DFT results

Q: What does G0W0 from r2SCAN give for Li8HgCd3Cl16 (space group Pmmm)?
A: The one-shot GW band gap is 5.38 eV.

Task: estimate the G0W0 from r2SCAN result for MgSnI4 (space group P-3m1).
Answer: one-shot GW band gap 3.14 eV